Me-amd* + SiH* formation from SiHN(C(CH$_{3}$)(NCH$_{3}$))(CH$_{3}$)* on a (0001)-oriented Ru surface, Me-amd: N,N'-dimethylacetamidinate by rev-vdW-DF2 => nitrogen-silicon distance in the activated complex (bond being broken) 2.56 Å, ν$_{imag}$ of the transition state (magnitude, slab frozen) 71 1/cm, net Bader charge on the adsorbate in the activated complex 0.12 e, ΔZPE‡ (forward) -0.01 eV
the reaction SiH3N(CH3)2* → N(CH3)2* + SiH3* on Ru/Si-terminated CsCl-type RuSi(110) by rev-vdW-DF2 (remark: the saddle has no imaginary mode on a rigid slab; it probably has a faster way to split) => nitrogen-silicon distance in the activated complex (bond being broken) 3.60 Å, net Bader charge on the adsorbate in the activated complex -0.58 e, ΔZPE‡ (forward) -0.08 eV